DFT results

Compound; Space group; Case; Theory; Remark; Surface energy [J/m²]
Ni2Si (dinickel silicide); #225; (111) surface, slab thickness = 6.1 Å; DFT-r2SCAN; -; 1.49
CoCu3Ni(110) surface; #107; slab thickness = 7.0 Å; EAM (force field); -; 1.70
Au3CuGa2(010) surface; #59; slab thickness = 10.7 Å; AM05; doubtful: it includes the strain energy of another functional's geometry; 1.06
Mg5In4Al; P4/mmm; (110) surface, 9.0 Å film; DFT (LDA); doubtful: it includes the strain energy of another functional's geometry; 0.71
Cd3STe2; P3m1; (11-20) surface, 8.9 Å film; DFT-r2SCAN; -; 0.24
Cu3Ge2Sc3Si(10-10) surface; #189; slab thickness = 11.1 Å; PET-OMAD-S (machine-learned potential); -; 1.77
BiGaSe3(010) surface; #11; slab thickness = 11.7 Å; DFT-PBEsol; doubtful: the cells may differ in a second way, such as a distortion that only some of them made, so their differences needn't come from the stated change; 0.26
AgBa2Sr(11-20) surface; #160; slab thickness = 9.0 Å; HISS; doubtful: it includes the strain energy of another functional's geometry; 0.36
MnCu2Zn6; C2/m; (010) surface, 7.6 Å film; PET-OMat-S (machine-learned potential); not the ground state; 1.13
LaFeGe3; I4mm; (100) surface, 6.5 Å film; DFT-PBEsol; -; 1.30
Ca6NiSb2(10-10) surface; #189; slab thickness = 7.1 Å; DFT-PBEsol; -; 0.65
MnNi5; Cmmm; (010) surface, 5.2 Å film; SevenNet-l3i5 (machine-learned potential); -; 1.99
CoTi5(10-10) surface; #194; slab thickness = 4.7 Å; WC; doubtful: it includes the strain energy of another functional's geometry; 2.06
Ga5IrZr3(10-10) surface; #189; slab thickness = 23.0 Å; PET-OMat-S (machine-learned potential); -; 1.35
Ca2CdSb2(010) surface; #62; slab thickness = 9.2 Å; DFT-HSE06; -; 0.76
As2Mg2Sr(11-20) surface; #164; slab thickness = 8.8 Å; DFT-HSE06; -; 0.82
Ca3Mg4(10-10) surface; #176; slab thickness = 8.1 Å; MEAM (force field); -; 0.53
beta-tungsten monoboride(100) surface; #63; slab thickness = 7.9 Å; DFT-r2SCAN; -; 3.85
Mg4Pd5Au; P4/mmm; (101) surface, 12.6 Å film; SG4; doubtful: it includes the strain energy of another functional's geometry; 1.61
Al2Cu5Ga(100) surface; #139; slab thickness = 4.2 Å; PET-OMAD-S (machine-learned potential); -; 1.10
Al3Co4Ta(100) surface; #139; slab thickness = 6.1 Å; r2SCAN+rVV10; doubtful: it includes the strain energy of another functional's geometry; 2.65
BiInMg2(100) surface; #59; slab thickness = 10.6 Å; r2SCAN+D4+SOC; doubtful: the cells may differ in a second way, such as a distortion that only some of them made, so their differences needn't come from the stated change; 0.35
Br4ITl5(110) surface; #139; slab thickness = 6.6 Å; DFT-PBEsol; -; 0.07
CSi7(100) surface; #12; slab thickness = 7.5 Å; DFT-r2SCAN; -; -0.06
V4WRu; Cmmm; (100) surface, 4.2 Å film; r2SCAN+SOC; -; 3.06
BrI2Na3(001) surface; #71; slab thickness = 13.3 Å; MACE-MPA-0 (machine-learned potential); -; 0.19
Cu2InSn(100) surface; #59; slab thickness = 4.1 Å; DFT-PBEsol; -; 0.99
AlIrMgTi(110) surface; #216; slab thickness = 13.1 Å; WC; doubtful: it includes the strain energy of another functional's geometry; 1.92
Ga2O7V2(110) surface; #12; slab thickness = 9.7 Å; DFT-r2SCAN; -; 0.73
Al2PdTi3(100) surface; #65; slab thickness = 5.7 Å; DFT-HSE06; doubtful: it includes the strain energy of another functional's geometry; 1.91
InTe (indium monotelluride); #140; (101) surface, slab thickness = 8.1 Å; MACE-MPA-0 (machine-learned potential); -; 0.30
Au2Ca4Sr(001) surface; #11; slab thickness = 8.1 Å; AM05; doubtful: it includes the strain energy of another functional's geometry; 0.74